DFT results

Task: estimate the HSE06-D3(BJ)//r2SCAN+rVV10 result for the reaction O-SiH2I* + N2O → O-SiHI(OH)* + N2 (oxidant's insertion; following O-H* + SiH2I2 → O-SiH2I* + HI; the grafted Si is bonded to one O of the surface) on α-cristobalite SiO2(101) with a single-silanol density of 4.9 nm⁻² (1.63 nm² surface cell).
Answer: lowest unoccupied level of the slab (after the step, with any gaseous product gone, relative to vacuum) -1.39 eV